First-principles data

Hg3O(AsO4) (P2_1/c)
functional: r2SCAN
hole polaron level above the VBM: 0.87 eV
EST(h⁺): 0.38 eV

Rb6Al3H4F11 (P-42m)
functional: r2SCAN
hole polaron level above the VBM: 3.74 eV
EST(h⁺): 1.52 eV

Ga3Cl7 (Pna2_1)
functional: r2SCAN+rVV10
hole polaron level above the VBM: 2.97 eV
EST(h⁺): 1.40 eV
self-trapped hole (STH) migration energy: 0.64 eV

Li2MgO2 (Ibca)
functional: r2SCAN
hole polaron level above the VBM: 2.09 eV
EST(h⁺): 0.85 eV

K3AgMg4(AsO4)2(PO4)2·4H2O (P1)
functional: r2SCAN
hole polaron level above the VBM: 2.76 eV
EST(h⁺): 1.35 eV

La3ScO6 (R-3)
functional: r2SCAN
hole polaron level above the VBM: 1.58 eV
EST(h⁺): 0.50 eV

Bi3VO7 (P-1)
functional: r2SCAN
hole polaron level above the VBM: 1.20 eV
EST(h⁺): 0.53 eV